Simulation summary

DFT-r2SCAN run on interstitial H at the coincidence interface of B20 CoSi(001) with TiN(001), 1 solute per 0.77 nm², 4:9 surface unit cell match, twist angle 0°, TiN strain -2.4% and -2.4% (remark: not checked against measurements; an idealized interface, with no sites tried inside the TiN; the host has moments that may be an artifact; the interface was relaxed in a higher electronic state) finished: free surface segregation energy, bulk CoSi interstitial site → TiN fracture surface (negative when surface-bound) = -0.78 eV
DFT-r2SCAN run on interstitial O at the coincidence interface of B20 CoSi(001) with Ti(0001), one solute atom per 1.15 nm², matched at 6:15 surface cells, rotated by 0°, Ti strained by 3.4% and -0.5% (remark: not checked against measurements; an idealized interface, with no sites tried inside the Ti; the partner has distorted; may not be fully relaxed; the host has moments that may be an artifact; the interface was relaxed in a higher electronic state; the conductor would break within itself first) finished: free-surface segregation energy from an interstitial site in bulk CoSi (negative if bound) (solute on the Ti fracture surface) = -7.17 eV